With GGA-PBEsol, we obtain for an ordered alloy with Hf on 1 of 16 W sites in W (space group Im-3m) (neutral W15Hf cell of symmetry Pm-3m, in tension along [100], other stresses relaxed) a true tensile stress (at 1% tensile strain) of 4.16 GPa, a true tensile stress (at 2.5% tensile strain) of 9.87 GPa, a true tensile stress (at 5% tensile strain) of 17.4 GPa, a true tensile stress (at 7.5% tensile strain) of 22.8 GPa, a true tensile stress (at 10% tensile strain) of 26.7 GPa and a true tensile stress (at 12.5% tensile strain) of 28.9 GPa. Calculations on a 6-atom Ti cluster on bare rutile TiO2(110) (lowest form found, unreacted with the surface) with r2SCAN+rVV10 (remark: this method missed its lab check; a larger cell may hold a lower, longer shape; rests on an intact structure that is metastable against reacting with the surface; depends on the slab's thickness) yield an energy per atom relative to the bulk metal of 0.25 eV, a binding energy per atom against free atoms (positive if bound) of 4.63 eV, an energy to split into adsorbed clusters of 4 and 2 atoms of -2.08 eV and an energy to split into adsorbed clusters of 3 and 3 atoms of -1.51 eV. Calculations on the band of the Si-O stretch of OH bonded to Hf and Si (one mode per cell) at the reacting site after the step (O)2HfCl2* + H2O → (O)2HfCl(OH)* + HCl (earlier: HfCl4 binds at O-H and loses Cl as HCl, then the grafted group loses Cl as HCl to another O-H) on amorphous SiO2 with a surface OH density of 4.1 nm⁻² (lateral cell size 1.5 nm²) with HSE06-D3(BJ) (remark: such values missed their lab check in r2SCAN+rVV10; one small patch, and a learned potential made the glass; the product may have lower forms) yield a harmonic wavenumber of 832 cm-1. Calculations on a freestanding (111) thin film (t = 3.1 nm) of Cu (space group Fm-3m) (15-atomic-layer slab, ordered O adsorption on the top side at a coverage of 9 × 10¹⁴ atoms/cm²) with PBEsol on rescaled r2SCAN geometries (remark: this method missed its lab check on elements' work functions) yield a work function (mean of the top and bottom faces) of 5.74 eV. Calculations on a C dangling bond (backed by three Si, a C adatom over a second-layer C) with added H near the interface of nitrided SiO2 on the polar faces of 4H-SiC (d = 0.4 Å into nitrided a-SiO2, interface 1 (4H-SiC Si face, (0001))) with HISS (remark: one site in one model; a lower structure may be missing; the same calculation in HSE06 missed its lab check) yield a binding energy (positive if bound) relative to a free H atom (charge 0 before and after) of 4.66 eV, a binding energy (positive if bound) relative to a free H atom (Fermi level at mid-gap of 4H-SiC) of 3.61 eV and a binding energy (positive if bound) relative to a free H atom (Fermi level at the CBM of 4H-SiC) of 4.66 eV. With PBEsol on HSE06 geometries, we obtain for an N dangling bond (backed by two Si) with added F (charge 0; 5.0 Å into the amorphous Si4O5N2 from the interface; nearest its centre are N at 0.7 Å, F at 0.7 Å and Si at 2.1 Å) in a stack of Si4O5N2/Si(001) (remark: atoms' shifts narrowly missed their lab check; one small model of the interface) an initial-state N 1s binding-energy shift caused by the defect (one atom 0.7 Å from the defect's centre) of 1.95 eV, an initial-state Si 2p binding-energy shift caused by the defect (mean over 2 atoms 2.1 Å from the defect's centre) of 0.13 eV, an initial-state O 1s binding-energy shift caused by the defect (one atom 2.8 Å from the defect's centre) of 0.11 eV, an initial-state N 1s binding-energy shift caused by the defect (one atom 2.8 Å from the defect's centre) of 0.01 eV, an initial-state O 1s binding-energy shift caused by the defect (one atom 3.0 Å from the defect's centre) of 0.04 eV and an initial-state O 1s binding-energy shift caused by the defect (one atom 3.1 Å from the defect's centre) of 0.09 eV. Calculations on the reaction Ir(C2H4)2(acac)(g) + 9/2 CH3OH(g) → Ir(s) + Hacac(g) + 9/2 HCHO(g) + 4 CH4(g) (Hacac: acetylacetone (enol), acac: acetylacetonate) with ωB97M(2) with measured sublimation enthalpies (remark: the same calculation in ωB97M-V missed its lab check) yield a reaction enthalpy at 298 K of 0.25 eV. With r2SCAN-D4//ωB97X-D3(BJ), we obtain for the gas-phase reaction Hf(CH3)2Cp2 + Si(OH)(OSiH3)3 → Hf(CH3)2Cp(OH) + Si(OSiH3)3(cyclo[CHCHCHCHCH]) (second reactant: a molecular model of a lone silanol; surface modeled: silica) (remark: not checked against measurements) a reaction enthalpy at 298 K of 95.6 kJ/mol. With harmonic transition-state theory on rev-vdW-DF2, we obtain for the dissociation of adsorbed AlH(CH3)2 into adsorbed AlH(CH3) and CH3 on mixed Al/Ir-terminated IrAl(110) precovered with 3.9 aluminum atoms per nm² (simulation cell of 1.02 nm² in the surface plane) (remark: this method missed its lab check on clean surfaces' barriers; an adsorbed state may be short-lived; the saddle is mainly another motion than the bond's breaking) a log10 of the backward rate constant in s⁻¹ (300 °C, per site at unit coverages) of -3.8. Calculations on a Sn substitutional on Se (Sn_{Se}) in MgZn7Se8 (space group F-43m) (site 16e of an ordered alloy, 4 Zn neighbours, ⟨d⟩ = 2.47 Å, all Δμ = 0 (elemental references)) with r2SCAN with HSE06 band edges (remark: not checked against measurements) yield a formation energy with Fermi level in mid gap of 4.08 eV and a most stable charge with Fermi level in mid gap of 0.00 e. Calculations on an atomic C adsorbate on the (100)-oriented surface of TiN (space group Fm-3m) (bulk-terminated (501) vicinal surface with [010] steps and 10.5 Å wide terraces, C in a step site with 8.4 Å of step per C, coordinated to 1 N and 1 Ti of the step edge) with r2SCAN+rVV10 on rescaled PBEsol geometries (remark: not checked against measurements; a single point with large forces left, so relaxing it would change the energy; the surface rearranges with the guest at the step, so a lower structure may exist) yield an energy relative to its best terrace site of -1.10 eV. With r2SCAN-D4//ωB97X-D3(BJ), we obtain for the gas-phase ligand-exchange reaction V(N(CH3)2)4 + Si2H6 → VH(N(CH3)2)3 + CH3N(CH3)SiH2SiH3 (remark: not checked against measurements) a reaction enthalpy at 298 K of 66.7 kJ/mol. Calculations on a surface Zr atom (bonded to 6 O, and to O of the adsorbate; 1.5 Å below the adsorbate-free surface's top heavy atom) beside intact adsorbed tBuCOOH on OH-terminated m-ZrO2(-111) (4.5 bridging OH nm⁻²) (θ = 0.75 nm⁻²) with HSE06 ΔSCF on r2SCAN+rVV10 geometries (remark: its lab check passed, but had no case like this; its calibration, in a metal, may not carry over; at best metastable, as a reacted form is lower; less sure for a transition metal in a compound) yield a core-level Zr 3d5/2 binding energy (from the vacuum level of the adsorbate-free surface, calibrated to one measured line) of 186.02 eV. With HSE06+rVV10 on r2SCAN+rVV10 geometries, we obtain for a single Cr atom on free-standing 1L 1H-MoS2 with one S vacancy in the upper face at ε = +4% (biaxial tension) (remark: the same calculation in r2SCAN+rVV10 missed its lab check) a binding energy (at its deepest site, against the free atom, positive if bound) of 3.35 eV and an energy relative to an adatom on the pristine sheet (at its deepest site) of -1.47 eV. With HSE, we obtain for a Cr substitutional on Zn (Cr_{Zn}) in B4 ZnO (charge +1, spin 3/2, about Cs symmetry, nucleus: Cr with 4 O at 1.88 to 1.92 Å, part of the defect and with the most spin) (remark: transition-metal guests' couplings missed their lab check; the orbital term is left out, and may be large) a principal ⁵³Cr hyperfine value (smallest in size) of 22.8 MHz, a principal ⁵³Cr hyperfine value (middle in size) of 23.1 MHz, a principal ⁵³Cr hyperfine value (largest in size) of 36.2 MHz and a core-polarization part of the isotropic ⁵³Cr hyperfine coupling of 52.0 MHz. With rev-vdW-DF2, we obtain for an ordered monolayer of the carboxylic acid C12H24O3 (R-COOH → RCOO* + ½ H2, R = 11-hydroxyundecyl) on adsorbate-free Al(111) surface (surface density 4.15 molecules per nm², 2 in each cell) (remark: not checked against measurements; a thicker slab binds a little more weakly) a reaction energy per molecule (from the uncoated surface and the gas, negative if favourable) of -2.69 eV and a reaction energy per area (from the uncoated surface and the gas, negative if favourable) of -11.2 eV/nm². Calculations on vacancy-mediated migration of Y in ZrC (space group Fm-3m) (on the Zr sublattice, in a pair with one Zr vacancy) with RPBE on r2SCAN geometries (remark: not checked against measurements; a lower path may be missing; activation energies built on it missed their lab check) yield a migration barrier (in all three dimensions) of 4.77 eV and a top of the highest hop in which the guest moves (above the lowest guest-vacancy pair) of 3.49 eV. Calculations on the band of the antisymmetric Ru-C stretch of CH bonded to two C and Ru (mixed with the skeletal bend at CH bonded to two C and Ru; 2 modes per cell) at the reacting site after the step RuCp2 → Ru(C5H5)* + C5H5* on bare rhodium (111) substrate (lateral cell size 1.0 nm²) with r2SCAN+rVV10 (remark: not checked against measurements; the product may have lower forms) yield an infrared intensity (per cell, field normal to the surface) of 0.0 km/mol. Calculations on gaseous SbCl3(NH3) (name: amminetrichloroantimony) with binary-encounter-Bethe (BEB) theory on Hartree-Fock orbitals with an ωB97M-V threshold (remark: this method missed its lab check) yield a peak total electron-impact ionization cross section of 16.4 Å². With HSE06 on r2SCAN+rVV10 geometries, we obtain for antipolar orthorhombic (Pbca) Hf0.5Zr0.5O2 co-doped with 3.12 cat.% Sc and 3.12 cat.% P (cell and ions relaxed to zero stress, single Hf15Zr15ScPO64 SQS cell) (remark: not checked against measurements) a computed band gap (counting any defect levels) of 5.44 eV. With r²SCAN, we obtain for an O atom (bonded to 2 Ta at 1.88 to 1.97 Å with an angle of 138°; 2.5 Å from the defect's centre; 4.1 Å into the amorphous Ta2O5 from the electrode's outer plane) at interstitial O (1.8 Å into the amorphous Ta2O5 from the electrode's outer plane) in a stack of amorphous Ta2O5 between TiN(001) electrodes with 5.2 more O per nm² (remark: one small model of the interface; includes a wider rearrangement of the stack) a Bader charge of O (ground state) of -1.17 e and a gain of electrons on the atom with a core hole (in the bands within about 1 eV of the Fermi level) of 0.00. Calculations on an O atom (bonded to 2 In, 1 Ga and 1 Zn at 1.94 to 2.22 Å) in amorphous indium gallium zinc oxide with an atomic ratio of In:Ga:Zn = 5:1:6 (melt-quench model no. 5, without defects) with LAK on r2SCAN geometries (remark: such values missed their lab check; a learned potential made the glass) yield a quadrupole coupling C_Q of ¹⁷O of 2.55 MHz. With LAK on r2SCAN geometries, we obtain for lanthanum-doped R3m InGaZnO4 with a dopant concentration of 1.4×10²¹ cm⁻³ (11.1% of the zinc sites) (non-SOC calculation, crystal with distinct Ga and Zn layers, ordered array of charge-neutral dopants, undoped lattice constants from r2SCAN) (remark: not checked against measurements) a Fermi level above the conduction band edge (undoped host with as many electrons in jellium) of 1.312 eV. With r2SCAN+rVV10, we obtain for Hf0.5Zr0.5O2:Al,H (P21/c monoclinic) with 3.12% cation-site Al and 1.56% anion-site H (cell and ions relaxed to zero stress, single Zr16Hf15AlO63H SQS cell) an effective coordination number of O of 3.4, a mean bond length of O of 2.124 Å, an effective coordination number of H of 2.2 and a mean bond length of H of 2.115 Å. Calculations on aqueous Si-N scission with H2F3⁻ as the etching species (Si(CH2SiH3)(OH)2-NHSiH3 cluster for SiCN) (3 additional explicit water molecules, 1 M etchant, associative mechanism) with ωB97M-V/SMD//B3LYP-D4 (remark: this method missed its lab check; ωB97M-V's Si-N barriers are far below those from measured etch rates) yield a Gibbs energy barrier at 25 °C (largest rise from the reactants or any minimum reached first) of 53.6 kJ/mol, a log10 of the Eyring rate per bond in s⁻¹ (25 °C, 1 mol/L of etchant) of 3.4 and a log10 of the second-order Eyring rate constant per bond in L mol⁻¹ s⁻¹ (25 °C, dilute limit) of 3.4. Calculations on one Kr atom in Y2Si2O7 (amorphous) (at one cell's bottleneck, in a ring of 2 Y, 3 Si and 5 O atoms, centred 1.69 Å from the nearest atom of the undisturbed glass, closest contact Kr to O 2.53 Å) with transition-state theory on r2SCAN+rVV10 (remark: not checked against measurements; a learned potential made the glass; bonds of the glass change; uncertain by an order of magnitude or more; a real film may be far more permeable) yield a log10 of the permeability in mol/(m s Pa) (that cell's, dilute gas, 25 °C) of -79.0, a log10 of the permeability in mol/(m s Pa) (that cell's, dilute gas, 200 °C) of -55.2, a log10 of the permeability in mol/(m s Pa) (that cell's, dilute gas, 400 °C) of -43.1 and a log10 of the permeability in mol/(m s Pa) (that cell's, dilute gas, 900 °C) of -30.9. With r²SCAN, we obtain for an Ag substitutional on Li (Ag_{Li}) in LiNbO3-type LiTaO3 (remark: the spin is unsure) a unpaired electrons (charge +4) of 0.0, a unpaired electrons (charge +3) of 1, a unpaired electrons (charge +2) of 2, a unpaired electrons (charge +1) of 1, a unpaired electrons (charge 0) of 0.0 and a local moment on the Ag atom (charge +3, in its PAW sphere) of 0.30 μB. With r²SCAN, we obtain for a substitutional nitrogen impurity (N_O) in an amorphous oxide of Ga and Zn in the atomic ratio 1:5 (O site originally coordinated by four Zn atoms at 1.85, 1.94, 2.02 and 2.44 Å) (remark: a learned potential made the glass; not checked against measurements, and a related check on crystals missed; a single hole may be bound too weakly; one site in one model; includes a lasting rearrangement of the glass) a transition level below conduction band (+1/0) of 0.62 eV and a transition level above valence band (+1/0) of 0.72 eV. Calculations on the aqueous cleavage of the Si-O bond of Si(OSiH3)F2-OSiH3 (a cluster model of SiO2) by F⁻ (1 further explicit water, etchant at 1 mol/L, associative path) with ωB97M-V/C-PCM//B3LYP-D4 (remark: this method missed its lab check; the change with temperature is unreliable; with so few waters the barrier may be far off) yield a log10 of the Eyring rate per bond in s⁻¹ (80 °C, 1 mol/L of etchant) of 0.4. Calculations on a Zn atom (with a share of the trapped electrons; neighbours O at 1.95, 2.00 and 2.13 Å; nearest metal Zn at 2.49 Å; 1.78 Å from the defect) at an O vacancy (charge 0; the missing O was bonded to 1 In, 1 Ga and 2 Zn; nearest metals Zn at 1.8 Å, In at 1.9 Å, Zn at 1.9 Å, Ga at 2.5 Å and Zn at 3.4 Å) in amorphous indium gallium zinc oxide with an atomic ratio of In:Ga:Zn = 1:1:2 with LAK ΔSCF on r2SCAN geometries (remark: not checked against measurements; a learned potential made the glass) yield a core-level Zn 2p binding-energy shift (relative to its element's mean in the defect-free film) of 0.04 eV. Calculations on a Cu substitutional on Mg (Cu_{Mg}) in B1 MgO (total magnetic moment 1 μB for q = 0 and 0 μB for q = -1) with DD-r2SCAN yield a transition level above valence band (0/-1) of 5.23 eV and a transition level below conduction band (0/-1) of 3.39 eV. With TASK, we obtain for In substituting for Hf near the a-HfO2/a-InGaZn4O7 interface (2.0 Å from interface 2 in a-HfO2, coordinated by 8 O) (remark: one site in one model; includes a wider rearrangement of the stack; involves a charge at which the stack's own anions bond to each other; not converged with the cell's size; the same calculation in HSE06 missed its lab check) an effective correlation energy U (charge 0) of 0.79 eV.